With r2SCAN ΔSCF on HSE06 geometries, we obtain for a Si atom (bonded to 4 C at 1.85 to 1.90 Å; 1.8 Å from the defect's centre; 1.3 Å into the 4H-SiC from the interface at the C face (000-1) of 4H-SiC) at a C dangling bond (backed by three Si) (charge 0; spin moment 1 μB; 0.9 Å into the 4H-SiC from the interface at the C face (000-1) of 4H-SiC) in a stack of SiO2 on the {0001} faces of 4H-SiC (structural model 3) (remark: atoms' shifts narrowly missed their lab check; one small model of the interface; the mean of any spin-split line; the frozen core made Si's shifts 12% too large in test molecules) a Si 2p binding energy minus its average over interior sites of the 4H-SiC without the defect of 0.12 eV.

Calculations on H interstitial near the amorphous Al2O3/amorphous SiO2 interface (within amorphous SiO2, 3.6 Å off interface 2, attached to 1 O in charge state q = +1, to 1 Si in charge state q = -1, electron chemical potential at the VBM of a-Al2O3, H2 molecules as reference) with HISS (remark: one site in one model; not checked against measurements) yield an E_form(q = +1) of -3.34 eV and an E_form(q = -1) of 6.32 eV.

With ωB97M-V//r2SCAN+rVV10, we obtain for 1,2,4-triazole adsorbed on amorphous SiO2 with 4.1 F per nm² (molecular adsorption, coverage 0.69 nm⁻²) (remark: not checked against measurements; one small patch, and a learned potential made the glass; the surface is metastable, as it has a lower form) an adsorption energy (negative if bound) of -0.65 eV.

With ωB97X-D3(BJ), we obtain for gaseous Y(SH)3⁺ (doublet, cation of: tris(sulfanyl)yttrium) a ZPE of 0.728 eV, a smallest harmonic wavenumber of 73 cm⁻¹ and a maximum harmonic vibrational wavenumber of 2731 cm⁻¹.

Calculations on YCu2Si2 (I4/mmm) (r2SCAN structure) with LAK yield a ballistic conductance per unit area across the (001) plane of 0.462 ×10¹⁵ S/m², a ballistic conductance per unit area across the (100) plane of 0.451 ×10¹⁵ S/m², a ballistic conductance per unit area across the (110) plane of 0.424 ×10¹⁵ S/m², a ballistic conductance per unit area across the (101) plane of 0.456 ×10¹⁵ S/m² and a ballistic conductance per unit area across the (111) plane of 0.431 ×10¹⁵ S/m².

With scalar-relativistic PBE0, we obtain for an isolated neutral La–Lu atom pair (lowest potential curve found, separated-atom asymptote set to zero) (remark: not checked against measurements) an E_int at R = 0.4 Å of 8487.0 eV, an E_int at R = 0.45 Å of 5836.5 eV, an E_int at R = 0.5 Å of 4149.3 eV, an E_int at R = 0.6 Å of 2248.5 eV, an E_int at R = 0.7 Å of 1273.8 eV and an E_int at R = 0.8 Å of 752.2 eV.

Calculations on the N dopant at the O site of amorphous In-Ga-O with cation ratio In:Ga = 1:2 (at an O site originally bonded to Ga at 1.79 Å, Ga at 1.83 Å, Fermi level at the conduction band minimum, against ½N2 and ½O2) with HISS (remark: a learned potential made the glass; not checked against measurements, and a related check on crystals missed; a single hole may be bound too weakly; one site in one model) yield an E_form, charge state 0 of 4.70 eV.

With HSE, we obtain for V_O–2F complex near the interface of a-HfO2 on a-InGaZn4O7 (2.7 Å deep in a-InGaZn4O7, measured from interface 1) (remark: one site in one model) a net spin polarization N↑ − N↓ in charge state 0 of 0.00 μB.

With ωB97M-V//ωB97X-D3(BJ), we obtain for gaseous Si(NH3) (name: amminesilicon) a silicon 3p content of the orbital vacated by vertical electron removal of 98 % and a root-mean-square orbital radius r_rms of the electron removed by vertical ionization of 1.7 Å.

Calculations on the gas-phase reaction Hf(NMe2)3(OPh) → Hf(NMe2)3 + OPh with ωB97M(2)//PBE0-D3(BJ) (remark: not checked against measurements) yield a BDE_298 of 452.8 kJ/mol.

Calculations on a 4-atom Ir cluster on a single sheet of h-BN (most favorable adsorption geometry found, cluster unreacted with the surface) with HSE06+D3(BJ)//r2SCAN+rVV10 (remark: the same calculation in r2SCAN+rVV10 missed its lab check) yield an island binding energy per atom with respect to well-separated adatoms (> 0 if bound) of 2.56 eV, an Eb = (E_slab + n E_atom − E_cluster/slab)/n of 3.34 eV and an energy cost of dividing into two surface-bound clusters with 2 and 2 atoms of 4.08 eV.

With ωB97M-V//ωB97X-D3(BJ), we obtain for gaseous Y(OH)3 (name: trihydroxoyttrium) (remark: not checked against measurements) an IE_v of 10.56 eV and an ionization energy (adiabatic) of 9.70 eV.